CrBr₂Cl in No. 1 was studied in GAM (remark: doubtful: it includes the strain energy of another functional's geometry), where its ΔE_f equals -0.89 eV atom⁻¹.
Within PBEsol, CoIrGe₂ in No. 31 (+2% axial strain along [010] at fixed cross-section) is found to have a computed electronic band gap of 0.00 eV.
MgGa₂HfO₆ in No. 146 (+2.4% axial strain along [112̄0] at fixed cross-section) was studied in AM05, where its computed smallest direct gap equals 3.455 eV.
ordered La₂Se₁.₅S₁.₅ in No. 26 was studied in PBEsol, where its bulk modulus equals 70 GPa.